First-principles data

r2SCAN gives an O atom (bonded to 1 In, 1 Ga and 1 Zn; 2.49 Å from the defect) at an O vacancy holding two H (charge 0; as two H on metals; the missing O was bonded to 1 Ga and 2 Zn; nearest metals Zn at 1.7 Å, Ga at 2.2 Å, Zn at 2.6 Å, Zn at 3.3 Å and Ga at 3.7 Å) in amorphous InGaZnO4 of low density (5.53 g/cm³) (remark: such values missed their lab check; a learned potential made the glass; includes a lasting rearrangement of the glass) a ¹⁷O NMR quadrupolar coupling parameter C_Q of 5.61 MHz and an asymmetry parameter η of the electric field gradient tensor of 0.36.